Crystal & Space group & System & Functional & Result & lab value \\
\hline
La4Fe6O15 & Cm, #8 & - & r²SCAN & volume per atom 13.6 Å^3/atom & - \\
W2MoN5 & P3 & - & r²SCAN & formation energy -0.44 eV per atom & - \\
LaAl2 (lanthanum dialuminide) & P6/mmm, #191 & - & r²SCAN & formation energy -0.51 eV per atom & LaAl2 (Fd-3m): formation enthalpy = -36 kcal/mol, or -0.52 eV/atom (298 K) \\
Be2BCN & Pmmn & - & HSE06 & calculated E_g (direct) 2.40 eV & - \\
Ti3CdC2 & P-3m1, #164 & - & r²SCAN & net spin moment 0.00 μ_B/atom & - \\
MgAlH5(0 0 1) slab & P21/c, #14 & - & r²SCAN & surface formation energy 0.44 J/m2 & - \\
LaCuSiTe4 & Pnn2, #34 & - & r2SCAN+rVV10 & volume per atom 30.4 Å^3/atom & - \\
Zn2Os2O7 & I4122, #98 & - & r²SCAN & crystal density 8.31 g/cc; E_hull (compound itself excluded from the hull) 116 meV per atom; energy of cohesion 4.74 eV per atom & - \\
LiCdBi & F-43m, #216 & start: HSE06 & G₀W₀@HSE06 with spin-orbit coupling & class margin from G₀W₀ quasiparticle energies 1.04 eV; E_inv (G0W0, negative for inverted bands) -1.04 eV; persistent inversion energy in the single-shot GW approximation -1.04 eV & - \\
Ag3Sn5Bi2 & P4/mmm, #123 & - & r2SCAN+rVV10 & net spin moment 0.00 μ_B/atom & - \\
Mg2SiO4 (magnesium orthosilicate) & I4/mmm, #139 & - & r²SCAN & net spin moment 0.00 μ_B/atom & - \\
HfZr3Os3Si2 & P-62m, #189 & - & r²SCAN & volume per atom 17.3 Å^3/atom & - \\